DFT results

Task: estimate the r²SCAN on r²SCAN+rVV10 geometries result for intact adsorbed ZrCp(NMe2)3 on bare monoclinic ZrO2(-111) (coverage 0.75 per nm²).
Answer: shift of the vacuum level by the adsorbate (relative to the adsorbate-free surface) -1.04 eV

Q: What does r²SCAN on r²SCAN+rVV10 geometries give for intact adsorbed SiMe3(OH) on α-cristobalite SiO2(101) with 4.9 single silanols per nm² (coverage 0.61 per nm²)?
A: The shift of the vacuum level by the adsorbate (relative to the adsorbate-free surface) is -0.38 eV.